With r2SCAN molecular dynamics, we obtain for one impact of a neutral 25 eV Ar atom on Si(111) functionalized with CH3 at one per top Si atom (incident along the normal, on a line that passes 1.03 Å from H 2.3 Å above the top and 1.30 Å from H 2.3 Å above the top, slab at 0 K, depths below the host's highest atom, negative above it) (remark: one trajectory, not a mean) a projectile d_NN (t = 416.4 fs) of 2.47 Å.